When Mg4Zn3O7 [I4/mmm] (-4.5% biaxial strain in the (001) plane, other dimensions held) is calculated with rigid-ion Morse (force field), the E(ε) − E(0) is 60.52 meV atom⁻¹ and the mean in-plane stress (negative in compression) is -26.83 GPa.